Calculated properties

a-InGaZnO4 at a low density of 4.75 g/cm³, O atom (bonded to 1 In, 1 Ga and 1 Zn; 3.00 Å from the defect) at an O vacancy holding two H (charge +2; as one H on metal and a hydroxyl; the missing O was bonded to 2 In and 1 Zn; nearest metals In at 2.0 Å, Zn at 2.5 Å, Zn at 2.8 Å, Zn at 3.7 Å and Ga at 4.0 Å) by HSE06 on r2SCAN geometries (remark: such values missed their lab check; a learned potential made the glass; includes a lasting rearrangement of the glass) -> quadrupole coupling C_Q of ¹⁷O 5.64 MHz